DFT results

Lu<sub>2</sub>O<sub>2</sub>Te in P-3m1
functional: r2SCAN
net spin moment: 0.00 Bohr magnetons per atom

Pt4AgGe in P-1, (001) surface
functional: r2SCAN
energy of oxygen adsorption with the regularized-restored SCAN (r²SCAN) functional: 2.21 eV
ΔE<sub>ads</sub>(OOH) at the r²SCAN level: 4.08 eV
r2SCAN adsorption energy of O relative to that of OOH: -1.87 eV

BaNi<sub>2</sub>Ge<sub>2</sub> in I4/mmm
functional: PBE
net spin moment: 0.00 Bohr magnetons per atom

wolframite-type MgMoO4 in P2/c
functional: r2SCAN+rVV10
heat of formation: -2.53 eV/atom
expt.: MgMoO4 (C2/m): formation enthalpy -329.9 kcal/mol, or -2.384 eV/atom (298 K)